First-principles data

crystal	symmetry	case	method	remark	result	lab value
Ga4AlAs5	Cm	(010) surface, 4.0 Å film	r2SCAN meta-GGA	-	ionization potential (IP) 5.53 eV	-
PtPdSi₂	No. 31	neutral O interstitial defect, 32-atom simulation cell, with respect to the elemental phases	DFT (PBE)	doubtful: it includes the strain energy of another functional's geometry	ΔE_f 0.16 eV	-
(100) γ-TiCu surface	No. 129	film 6.2 angstroms in thickness	DFT (PBE)	-	electronic DOS g(E_F) 1.043 states/eV per atom	-
In2SeTe	-	sheet	DFT (PBE)	doubtful	ionization potential (IP) 5.43 eV	-
ZrTiSi₄	No. 6	-	r²SCAN+rVV10	-	N(E) within ~0.4 eV of E_F 0.242 states/eV per atom	-
Ca₃La₃Cd₂	No. 166	-	SevenNet-l3i5 (machine-learned potential)	-	incompressibility 24 GPa	-
copper iron tin sulphide (Cu₂FeSnS₄)	No. 42	Sn-site Ga, on 1 of 4 sublattice sites	DFT (PBEsol)	-	cell parameter a 7.554 Å; unit-cell parameter b 7.529 Å; c lattice constant 10.51 Å; ⟨d⟩ from the doped site to its 4 NNs 2.311 Å; per-atom volume change ΔV/V_0 -1.578 %	-
Mg₂PbO₄	No. 227	-	MACE-MPA-0 (machine-learned potential)	-	ΔH_f -2.09 eV atom⁻¹	-
(110) B20 PtAl surface	-	film 3.4 angstroms in thickness	DFT (PBEsol)	-	N(E) within ~0.2 eV of E_F 0.597 states/eV per atom	-
GeSiO₄	No. 150	-	r2SCAN meta-GGA	-	cell parameter a 5.104 Å; c lattice constant 8.888 Å; density ρ 2.728 g/cm3; mean NN distance 1.659 Å; average distance from Ge to its 4 nearest neighbors 1.736 Å	-
HfTiCSi	Pm	In substituting for Si (6-fold site), 1 in 8	r²SCAN+SOC	-	N(E) within ~0.4 eV of E_F 0.412 states/eV per atom	-
alpha-germanium(II) telluride	No. 160	Ge-site Sb, on 1 of 16 sublattice sites	DFT (PBEsol)	doubtful	substitutional energy 0.46 eV	-
(100) Ta₂NbC₃ surface	No. 12	film 20.0 angstroms in thickness	r2SCAN meta-GGA	doubtful: it includes the strain energy of another functional's geometry	surface formation energy 1.58 J m⁻²	-
VAlBi	No. 151	-	WC	-	N(E) within ~0.2 eV of E_F 0.638 states/eV per atom; spin polarization ratio near the Fermi energy 31.44 %; maximum site-projected spin moment 0.670 μB	-
(101̄0) AgAl surface	No. 164	film 10.3 angstroms in thickness	r2SCAN meta-GGA	doubtful: it includes the strain energy of another functional's geometry	surface formation energy 0.86 J m⁻²	-
TiSiO4	Cmmm	-	DFT (PBE)	doubtful: it includes the strain energy of another functional's geometry	ΔH_f -2.76 eV atom⁻¹	-
LiRhF₆	No. 148	Rh-site Mo, on 1 of 4 sublattice sites	DFT (PBE)	-	M_tot per cell 5.007 μB; maximum site-projected spin moment 1.026 μB	-
Sc₂YGaN₄	No. 47	-	SCAN	-	hole eff. mass (directional harmonic avg.) 0.397 m_0	-
Fe₃Ni₂	No. 123	-	PW91	-	N(E) within ~0.4 eV of E_F 0.741 states/eV per atom; spin polarization ratio near the Fermi energy -46.91 %; maximum site-projected spin moment 2.661 μB	Fe0.6Ni0.4 (alloy, Fm-3m): ordered moment = 2.44 μB (polycrystal, for Fe, 298 K, disordered, neutron scattering)
Ag₄BrClI₂	No. 107	nanosheet, 1 layer thick	MACE-MPA-0+D3(BJ) (machine-learned potential)	-	cleaving energy 0.29 J m⁻²	-
Ti2HfCN2	Imm2	(010) surface, 4.3 Å film	DFT (PBEsol)	-	mean NN distance 2.089 Å; film thickness (nucleus to nucleus) 2.350 Å; minimum distance between any two atoms 2.059 Å	-
(110) zinc-blende aluminium nitride surface	-	film 4.6 angstroms in thickness	DFT (PBE)	-	E_vac − E_CBM 3.56 eV	AlN (phase not stated): electron affinity = 1.9 eV (clean surface, approximate)
(100) LaCu₂Ge₂ surface	No. 139	film 4.2 angstroms in thickness	DFT (PBE)	-	mean NN distance 2.570 Å; film thickness (nucleus to nucleus) 2.353 Å; minimum distance between any two atoms 2.444 Å	-
Bi₃SbS₂Te₄	No. 8	nanosheet, 1 layer thick	rev-vdW-DF2	doubtful	ionization potential (IP) 5.49 eV	-
zinc aluminate spinel	-	neutral O vacancy, 28-atom simulation cell, with respect to the elemental phases	DFT (PBEsol)	doubtful: it includes the strain energy of another functional's geometry	ΔE_f 5.97 eV	-
(010) CoNiGeSi surface	No. 31	film 5.3 angstroms in thickness	AM05	-	vacuum work function 4.52 eV	-
(110) Pb₅Se₄Te surface	No. 12	film 8.2 angstroms in thickness	HSE06 hybrid DFT	-	calculated smallest valence-to-conduction band gap at the same k-point 1.440 eV	-
SnSe2	-	sheet	DFT-LDA	-	E_vac − E_CBM 5.53 eV	-
(112̄0) AlBNP surface	No. 156	film 4.8 angstroms in thickness	HSE06@PBE	-	ionization potential (IP) 5.96 eV	-
GeSi2C2Sn	P3m1	-	DFT (PBE)	-	cell parameter a 3.524 Å; c lattice constant 8.808 Å	-
zirconium(III) nitride (ZrN)	No. 139	N-site C, doped with 25% carbon and biaxially strained by -0.75% in the (001) plane	DFT-LDA	-	N(E) within ~0.4 eV of E_F 0.278 states/eV per atom	-
rutile-type zirconium(IV) oxide	-	-	HSE06@PBE	-	calculated max. energy gap near E_F 5.606 eV; calculated E_gap (HOMO-LUMO) 5.606 eV	ZrO2 (phase not stated): band gap = 5.8 eV